Calculated properties

We ran HSE06 on the (010) face of monoclinic Dy$_2$O$_3$ [C2/m, no. 12] (top layer Dy$_2$O$_3$, then Dy$_2$O$_3$, from the bulk band edges) (remark: 4f levels left out) and found that its conduction band minimum below the vacuum level is 0.08 eV.
When the (111) surface of Sr2SnVO6 [P21/c] (ending in O (out of 4 O) over 3 O (out of 4 O) and O, from the bulk band edges) is calculated with HSE06, the conduction band minimum below the vacuum level is 3.53 eV.
When the (101) face of Ag$_2$GaBSe$_4$ [I$\bar{4}$, no. 82] (top layer Ag, then Se, from the bulk band edges) is calculated with HSE06, the conduction band minimum below the vacuum level is 3.76 eV.
We ran r2SCAN+rVV10 on the (001) face of Tl$_2$CS$_3$ [C2/c, no. 15] (top layer S, then Tl, from the bulk band edges) and found that its conduction band minimum below the vacuum level is 3.09 eV.
We ran HSE06 on the (100) surface of Ca3AsBr3 [Pm-3m] (ending in Ca2AsBr over CaBr2, from the bulk band edges) and found that its conduction band minimum below the vacuum level is 2.08 eV.
We ran r2SCAN on the (010) face of ZnSe$_2$O$_5$ [C2/c, no. 15] (top layer 2 O, then ZnO, from the bulk band edges) and found that its conduction band minimum below the vacuum level is 3.83 eV.
When the (001) face of Y$_3$SbO$_7$ [Cmcm, no. 63] (top layer 2 O, then YSb, from the bulk band edges) is calculated with r2SCAN, the conduction band minimum below the vacuum level is 2.10 eV.
When the (111) face of La$_2$MgPtO$_6$ [P2$_1$/c, no. 14] (top layer O, then 3 O, from the bulk band edges) is calculated with HSE06, the conduction band minimum below the vacuum level is 2.49 eV.
When the (110) face of Sr$_2$MgRhO$_6$ [I4/m, no. 87] (top layer O, then MgRhO$_2$, from the bulk band edges) is calculated with r2SCAN, the conduction band minimum below the vacuum level is 5.78 eV.
We ran r2SCAN+rVV10 on the (10-4) surface of LiBa2GaS4 [P21/m] (ending in half a plane of LiBa2GaS4 over LiBa2GaS4, from the bulk band edges) and found that its conduction band minimum below the vacuum level is 2.13 eV.
When the (311) face of cubic double perovskite Sr$_2$AlSbO$_6$ (top layer a half-occupied layer of Sb, then SrO$_3$, from the bulk band edges) is calculated with HSE06, the conduction band minimum below the vacuum level is 2.02 eV.
We ran r2SCAN on the (001) face of LaYS$_3$ [P2$_1$/m, no. 11] (top layer S, then Y, from the bulk band edges) and found that its conduction band minimum below the vacuum level is 4.17 eV.
When the (11-23) surface of YAB (YAl3(BO3)4) [R32] (ending in O over 2 O, from the bulk band edges) is calculated with HSE06, the conduction band minimum below the vacuum level is 1.13 eV.
We ran HSE06 on the (10$\bar{1}$) face of monoclinic Ag$_2$CO$_3$ (top layer 2 O, then C, from the bulk band edges) and found that its conduction band minimum below the vacuum level is 4.02 eV.
When the (110) face of Sr$_2$NbO$_3$N [Cmcm, no. 63] (top layer a half-occupied layer of O, then O, from the bulk band edges) is calculated with r2SCAN, the conduction band minimum below the vacuum level is 3.27 eV.
We ran HSE06 on the (010) face of KAlH$_4$P$_4$O$_{14}$ [P$\bar{1}$, no. 2] (top layer a half-occupied layer of KH$_2$, then O, from the bulk band edges) and found that its conduction band minimum below the vacuum level is -0.38 eV.
When the (101) face of KSmF$_4$ [Pnma, no. 62] (top layer F, then a half-occupied layer of F, K, a half-occupied layer of F and Sm, from the bulk band edges) is calculated with r2SCAN (remark: 4f levels left out), the conduction band minimum below the vacuum level is 0.02 eV.
When the (010) surface of BaZnCl4 [Pbcn] (ending in 2 Cl over Ba, from the bulk band edges) is calculated with HSE06, the conduction band minimum below the vacuum level is 2.02 eV.
We ran HSE06 on the (10-10) surface of hexagonal SrNiO3 [P63/mmc] (ending in Sr over O, from the bulk band edges) and found that its conduction band minimum below the vacuum level is 2.51 eV.
We ran HSE06 on the (001) face of AgCd$_2$InS$_4$ [Cm, no. 8] (top layer Ag, then S, from the bulk band edges) and found that its conduction band minimum below the vacuum level is 3.47 eV.
We ran HSE06 on the (10$\bar{1}$0) face of K$_6$CdO$_4$ [P6$_3$mc, no. 186] (top layer K, then 2 K, from the bulk band edges) and found that its conduction band minimum below the vacuum level is -0.42 eV.
When the (11$\bar{1}$) face of CuAlTeS [Cc, no. 9] (top layer S, then Al, from the bulk band edges) is calculated with HSE06, the conduction band minimum below the vacuum level is 3.21 eV.
When the (130) face of SrSc$_2$O$_4$ [Cmcm, no. 63] (top layer SrO, then 2 O, from the bulk band edges) is calculated with HSE06, the conduction band minimum below the vacuum level is 1.00 eV.
We ran HSE06 on the (101) surface of SrMgO2 [Pnma] (ending in Mg over O, from the bulk band edges) and found that its conduction band minimum below the vacuum level is -0.27 eV.